First-principles data

The (11-20) surface of ZnSiN2 (P3m1) (4.6 Å film) was studied in PBEsol+D3(BJ) (remark: doubtful: it includes the strain energy of another functional's geometry), where its E$_{surf}$ equals 1.89 J/m^2.

Within PBE, the TaWMo (010) surface (Cmmm, no. 65) (slab thickness = 6.8 Å) is found to have an E$_{surf}$ of 3.10 J/m^2.